When a surface Ga atom (bonded to 3 O, and to Cl of the adsorbate; 0.3 Å below the adsorbate-free surface's top heavy atom; one of 5 alike) beside reacted TaCl5 (split into Cl4Ta (on Ga and O) and Cl (on Ga)) on bare (010) face of beta-Ga2O3 (areal coverage of 0.73 per square nanometer) is calculated with HSE06 ΔSCF on r2SCAN+rVV10 geometries (remark: its lab check passed, but had no case like this; the surface is metastable, as it has a lower form; other products may be lower), the core-level Ga 2p3/2 binding-energy shift (relative to the substrate's own line) is 0.26 eV.
We ran r2SCAN on an O atom (bonded to 1 In and 2 Ga; 3.77 Å from the defect) at an O vacancy (charge +2; the missing O was bonded to 3 Ga; nearest metals Ga at 1.8 Å, Ga at 1.9 Å, Ga at 3.3 Å, Ga at 3.5 Å and Ga at 3.6 Å) in amorphous InGaO_x (In/Ga = 1/5) (remark: such values missed their lab check; a learned potential made the glass; includes a lasting rearrangement of the glass; the sign means little, as η is near 1) and found that its quadrupole coupling C_Q of ¹⁷O is 4.00 MHz and its field-gradient asymmetry η is 0.98.
When a Si vacancy close to the SiO2/strained Si0.75Ge0.25(110) interface (in-plane lattice constant of Si) (4.7 Å from interface 1 on the Si0.75Ge0.25 side, at a site with 1 Ge and 3 Si nearest neighbours) is calculated with r2SCAN (remark: one site in one model; one charge is only metastable; the same calculation in HSE06 missed its lab check), the transition level above valence band of Si0.75Ge0.25 (-1/-2) is 0.64 eV.
When the reaction O-Hf(NEtMe)3* + iPrOH → O-Hf(NEtMe)2(OiPr)* + HNEtMe (co-reactant's ligand exchange; following O-H* + Hf(NEtMe)4 → O-Hf(NEtMe)3* + HNEtMe; the grafted Hf is bonded to one O and one OH of the surface) on OH-terminated α-cristobalite SiO2(101), 4.9 single SiOH/nm² (1.63 nm² slab cell) is calculated with transition-state theory on RPBE//r2SCAN+rVV10 (remark: r2SCAN+rVV10 missed its lab check on barriers), the log10 of the rate constant of crossing the barrier in s⁻¹ (from the adsorbed state, 100 °C) is 6.3 and the log10 of the rate constant of crossing the barrier in s⁻¹ (from the adsorbed state, 200 °C) is 7.7.
We ran r2SCAN on Ca segregated at the Σ5 (310)[001] symmetric tilt grain boundary in fcc Cu (most stable site, solute coverage of 1 atom per 0.81 nm²) and found that its shortest Ca-Cu distance from the solute is 2.76 Å, its Bader charge of the Ca solute is 1.32 e and its Voronoi volume of the Ca solute is 16.0 Å³.
When V_Ga near the interface of an Al2O3 layer on the As-terminated In0.5Ga0.5As(001) surface (site 5.4 Å inside In0.5Ga0.5As from interface 1, where the upper (001) face of In0.5Ga0.5As, terminated by As, meets Al2O3, with 4 As nearest neighbours) is calculated with HISS (remark: one site in one model; a metastable level in HSE06; the same calculation in HSE06 missed its lab check), the transition level above valence band of In0.5Ga0.5As (-2/-3) is 0.74 eV.
When a Mg-for-Ga substitution neighboring a Fe-for-Ga substitution in gallium nitride (charge 0, spin 2, about Cs symmetry, nucleus: Ga with 4 N at 1.94 to 1.99 Å, 3.18 Å from the atom with the most spin, mean of 2 alike) is calculated with HSE06 (remark: the isotropic part lacks core polarization), the principal ⁶⁹Ga hyperfine value (smallest in size) is 10.8 MHz, the principal ⁶⁹Ga hyperfine value (middle in size) is 11.3 MHz and the principal ⁶⁹Ga hyperfine value (largest in size) is 13.1 MHz.
When an Au-for-Ta substitution in hexagonal tantalum nitride in P-62m (most favorable crystallographically distinct site) is calculated with RPBE on r2SCAN geometries (remark: not checked against measurements; may not be converged with the cell's size), the solution energy (against bulk Au and bulk Ta) is 4.82 eV.
We ran harmonic transition-state theory on rev-vdW-DF2 on the reaction OH* → H* + O* on Ir(100) (remark: this method missed its lab check on barriers) and found that its log10 of the forward rate constant in s⁻¹ (200 °C) is 6.2, its log10 of the forward rate constant in s⁻¹ (300 °C) is 7.4, its log10 of the forward rate constant in s⁻¹ (400 °C) is 8.3 and its log10 of the backward rate constant in s⁻¹ (300 °C, per site at unit coverages) is 6.5.
We ran HSE06 on a vacancy on the O sublattice neighboring a Ta-for-Hf substitution in HZO in Pc (polar orthorhombic phase, Hf and Zr in alternate (001) planes, charge -2, spin 1/2, on the O site with 1 Hf and 2 Zr at a mean 2.11 Å, about C1 symmetry, nucleus: O with 2 Zr at 2.08 to 2.20 Å, 1 Hf at 2.15 Å and 1 Ta at 2.38 Å, 2.38 Å from the atom with the most spin) and found that its net p spin on the atom (in its PAW sphere) is 0.008 electrons.
We ran HSE06 on Pd on Sn's site in rutile SnO2 in P42/mnm (net spin 0 μB at charge 0 and 1 μB at charge -1) (remark: such values missed their lab check) and found that its relaxation energy (charge 0, from the geometry of charge -1) is 1.07 eV, its Huang Rhys factor (charge 0, from the geometry of charge -1) is 18, its effective phonon energy (charge 0, along the 0/-1 configuration coordinate) is 54 meV, its effective phonon energy (charge -1, along the 0/-1 configuration coordinate) is 48 meV and its emission width at 0 K (hole capture at charge -1) is 0.56 eV.
When wurtzite Al0.67Sc0.33N with C on 4.17% of the anion sites and O on 4.17% of the anion sites (stress-free, one quasi-random Al32Sc16C2N44O2 cell, lowest unconstrained path found for polarization reversal in 48 formula units) is calculated with r2SCAN (remark: not checked against measurements), the switching barrier is 65.0 meV per formula unit.
We ran ωB97M-V//ωB97X-D3(BJ) on the gas-phase dissociation Mg(EtCp)F⁺ → MgF⁺ + EtCp (remark: not checked against measurements) and found that its dissociation energy at 0 K is 2.91 eV.
When Lu on Hf's site in HfO2 in Pca21 (charge 0, spin 1/2, about C1 symmetry, nucleus: O with 3 Hf at 2.05 to 2.15 Å, 2.72 Å from the atom with the most spin) is calculated with HSE06 (remark: a lower, rearranged state exists; the defect's images may have set the spin's place; the electron may be partly the host's own), the principal ¹⁷O hyperfine value (smallest in size) is 0.90 MHz, the principal ¹⁷O hyperfine value (middle in size) is 1.09 MHz, the principal ¹⁷O hyperfine value (largest in size) is -16.5 MHz and the core-polarization part of the isotropic ¹⁷O hyperfine coupling is 4.83 MHz.
We ran r2SCAN ΔSCF on r2SCAN+rVV10 geometries on a surface O atom (bonded to 3 La, and to Si of the adsorbate; 0.6 Å above the adsorbate-free surface's top heavy atom) beside intact adsorbed SiMe2(NMe2)2 on bare hexagonal La2O3(0001) (coverage 0.83 per nm²) (remark: its lab check passed, but had no case like this; a little less sure, as it converged slowly) and found that its core-level O 1s binding energy (from the vacuum level of the adsorbate-free surface, calibrated to one measured line) is 534.46 eV.
We ran r2SCAN on S(i) diffusion in tetragonal molybdenum disilicide in I4/mmm (remark: not checked against measurements) and found that its migration barrier for diffusion within the (001) plane (without zero-point energy) is 1.07 eV and its migration barrier for diffusion within the (001) plane (with zero-point energy) is 1.06 eV.